DFT results

Y2Po2O7 (space group Fd-3m) / r²SCAN / G-modulus 71 GPa / Young's modulus of elasticity 183 GPa
Sr2IrSi (space group R3m) / r²SCAN+rVV10 / G-modulus 11 GPa / Young's modulus of elasticity 30 GPa
InAl7Sb8 (space group Pmn21) / r²SCAN+rVV10 / G-modulus 31 GPa / Young's modulus of elasticity 78 GPa
Th16Au15In16 (space group I-43m) / r²SCAN / G-modulus 36 GPa / Young's modulus of elasticity 97 GPa